First-principles data

ScSBr in Pmmn was studied in G0W0 with the Bethe-Salpeter equation (from r2SCAN), where its computed optical gap E_opt from G_0W_0 plus the Bethe-Salpeter equation equals 3.50 eV, its lowest zero-momentum exciton energy EX (G0W0/BSE) equals 3.53 eV and its computed exciton binding energy Eb accounted for in the optical band gap equals 0.40 eV.
Within G0W0 with the Bethe-Salpeter equation (from r2SCAN), rubidium tungstate in Fddd is found to have a computed optical gap E_opt from G_0W_0 plus the Bethe-Salpeter equation of 5.46 eV, a lowest zero-momentum exciton energy EX (G0W0/BSE) of 5.53 eV and a computed exciton binding energy Eb accounted for in the optical band gap of 1.71 eV.
zinc cadmium thiocyanate in I-4 was studied in G0W0 with the Bethe-Salpeter equation (from r2SCAN) (remark: estimated for the indirect exciton, with the direct one at 4.52 eV), where its computed optical gap E_opt from G_0W_0 plus the Bethe-Salpeter equation equals 4.34 eV.
Ba2GaSbO6 in Fm-3m was studied in G0W0 with the Wannier-Mott model (from r2SCAN) (remark: with the binding by the Wannier-Mott model), where its computed optical gap E_opt from G_0W_0 plus the Bethe-Salpeter equation equals 2.46 eV.
In experiments on WO3 (P21/c), the band gap is 2.7 eV. WO3 in R3 was studied in G0W0 with the Bethe-Salpeter equation (from r2SCAN), where its computed optical gap E_opt from G_0W_0 plus the Bethe-Salpeter equation equals 3.25 eV, its lowest zero-momentum exciton energy EX (G0W0/BSE) equals 3.25 eV and its computed exciton binding energy Eb accounted for in the optical band gap equals 0.38 eV.
K2BaBr4 in I-42d was studied in G0W0 with the Bethe-Salpeter equation (from r2SCAN), where its computed optical gap E_opt from G_0W_0 plus the Bethe-Salpeter equation equals 6.37 eV, its lowest zero-momentum exciton energy EX (G0W0/BSE) equals 6.40 eV and its computed exciton binding energy Eb accounted for in the optical band gap equals 0.78 eV.
Within G0W0 with the Bethe-Salpeter equation (from r2SCAN), CsAu(OH)2 in P1 (remark: estimated for the indirect exciton, with the direct one at 4.40 eV) is found to have a computed optical gap E_opt from G_0W_0 plus the Bethe-Salpeter equation of 4.13 eV.
SrHfSeS2 in Pnma was studied in G0W0 with the Wannier-Mott model (from r2SCAN) (remark: with the binding by the Wannier-Mott model), where its computed optical gap E_opt from G_0W_0 plus the Bethe-Salpeter equation equals 1.49 eV.
beta-selenium dioxide in Pmc21 was studied in G0W0 with the Bethe-Salpeter equation (from r2SCAN) (remark: estimated for the indirect exciton, with the direct one at 5.04 eV), where its computed optical gap E_opt from G_0W_0 plus the Bethe-Salpeter equation equals 4.79 eV.
NaSiC2 in P-3m1 was studied in G0W0 with the Wannier-Mott model (from r2SCAN) (remark: with the binding by the Wannier-Mott model), where its computed optical gap E_opt from G_0W_0 plus the Bethe-Salpeter equation equals 2.37 eV.
LiLuZnN2 in P3m1 was studied in G0W0 with the Wannier-Mott model (from r2SCAN) (remark: with the binding by the Wannier-Mott model), where its computed optical gap E_opt from G_0W_0 plus the Bethe-Salpeter equation equals 2.84 eV.
Ba2AgF7 in P-1 was studied in G0W0 with the Bethe-Salpeter equation (from r2SCAN), where its computed optical gap E_opt from G_0W_0 plus the Bethe-Salpeter equation equals 1.93 eV, its lowest zero-momentum exciton energy EX (G0W0/BSE) equals 1.95 eV and its lowest singlet exciton binding energy based on G0W0 quasiparticle energies equals 1.86 eV.
Within G0W0 with the Bethe-Salpeter equation (from r2SCAN), zinc tungstate in P2/c is found to have a computed optical gap E_opt from G_0W_0 plus the Bethe-Salpeter equation of 4.11 eV, a lowest zero-momentum exciton energy EX (G0W0/BSE) of 4.11 eV and a computed exciton binding energy Eb accounted for in the optical band gap of 0.46 eV.
TlBa2NbO6 in I4/m was studied in G0W0 with the Wannier-Mott model (from r2SCAN) (remark: with the binding by the Wannier-Mott model), where its computed optical gap E_opt from G_0W_0 plus the Bethe-Salpeter equation equals 3.46 eV.
Within G0W0 with the Bethe-Salpeter equation (from r2SCAN), KP2N3F2 in P31m (remark: estimated for the indirect exciton, with the direct one at 7.06 eV) is found to have a computed optical gap E_opt from G_0W_0 plus the Bethe-Salpeter equation of 6.47 eV.
Within G0W0 with the Wannier-Mott model (from r2SCAN), GaSi2P in R3m (remark: estimated for the indirect exciton, with the direct one at 2.11 eV, and with the binding by the Wannier-Mott model) is found to have a computed optical gap E_opt from G_0W_0 plus the Bethe-Salpeter equation of 1.64 eV.